Calculated properties

Crystal  Space group  System  Functional  Result
hexagonal GeSb4Te7  P-3m1  interstitial Be  the study of a defect (r²SCAN+rVV10, against HSE06's band edges)  formation energy of the defect with the Fermi level at mid-gap, under growth conditions that favour it 1.48 eV; interstitial formation energy at mid-gap (elemental reference) 0.70 eV
Ag₃AsS₄  Pmn2₁  Cr-for-As substitution  the study of a defect (r²SCAN, against HSE06's band edges)  formation energy of the defect with the Fermi level at mid-gap, under growth conditions that favour it 1.02 eV
alpha-Zn₂V₂O₇  C2/c  Na-for-Zn substitution  the study of a defect (r²SCAN, against HSE06's band edges)  formation energy of the defect with the Fermi level at mid-gap, under growth conditions that favour it 1.05 eV
RhSe2Cl7  P21/c  As on Se's site  the study of a defect (r²SCAN+rVV10, against HSE06's band edges)  formation energy of the defect with the Fermi level at mid-gap, under growth conditions that favour it 1.29 eV
Be₂GeSiN₄  I4̄  C-for-N substitution  the study of a defect (r²SCAN, against HSE06's band edges)  formation energy of the defect with the Fermi level at mid-gap, under growth conditions that favour it 3.22 eV
As₂Te₂Se  R3̄m  interstitial Zn  the study of a defect (r²SCAN+rVV10, against HSE06's band edges)  formation energy of the defect with the Fermi level at mid-gap, under growth conditions that favour it 1.67 eV; interstitial formation energy at mid-gap (elemental reference) 0.25 eV
ScGa₇N₈  Cm  interstitial Li  the study of a defect (r²SCAN, against HSE06's band edges)  formation energy of the defect with the Fermi level at mid-gap, under growth conditions that favour it 0.20 eV; interstitial formation energy at mid-gap (elemental reference) -0.34 eV
Zn₃BeS₄  R3m  Ge-for-S substitution  the study of a defect (r²SCAN, against HSE06's band edges)  formation energy of the defect with the Fermi level at mid-gap, under growth conditions that favour it 2.57 eV
AlTaO₄  C2/m  interstitial Na  the study of a defect (r²SCAN, against HSE06's band edges, with one trapped carrier's self-interaction removed)  formation energy of the defect with the Fermi level at mid-gap, under growth conditions that favour it -0.84 eV; interstitial formation energy at mid-gap (elemental reference) -2.36 eV
Bi₄As₂S₃  P3̄m1  interstitial Zn  the study of a defect (r²SCAN+rVV10, against HSE06's band edges)  formation energy of the defect with the Fermi level at mid-gap, under growth conditions that favour it 0.02 eV; interstitial formation energy at mid-gap (elemental reference) -1.17 eV
HfSe₂  P3̄m1  interstitial As  the study of a defect (r²SCAN+rVV10, against HSE06's band edges)  formation energy of the defect with the Fermi level at mid-gap, under growth conditions that favour it 1.67 eV; interstitial formation energy at mid-gap (elemental reference) 1.67 eV
Ag₃Cu₃P₂S₈  P1  interstitial Al  the study of a defect (r²SCAN, against HSE06's band edges)  formation energy of the defect with the Fermi level at mid-gap, under growth conditions that favour it 3.58 eV; interstitial formation energy at mid-gap (elemental reference) 0.94 eV
Sr₂HfO₄  P4₂/ncm  F-for-O substitution  the study of a defect (r²SCAN, against HSE06's band edges)  formation energy of the defect with the Fermi level at mid-gap, under growth conditions that favour it -1.25 eV; formation energy of the defect on its preferred site (Fermi level at midgap, most favourable chemical potentials) -1.25 eV
InAsS₄  I4̄  Cl-for-S substitution  the study of a defect (r²SCAN+rVV10, against HSE06's band edges)  formation energy of the defect with the Fermi level at mid-gap, under growth conditions that favour it 0.99 eV
pyrite-type GeN2  Pa-3  Zr on Ge's site  the study of a defect (r²SCAN, against HSE06's band edges)  formation energy of the defect with the Fermi level at mid-gap, under growth conditions that favour it 2.54 eV
CdInPSe  R3m  Cr on In's site  the study of a defect (r²SCAN+rVV10, against HSE06's band edges)  formation energy of the defect with the Fermi level at mid-gap, under growth conditions that favour it 1.77 eV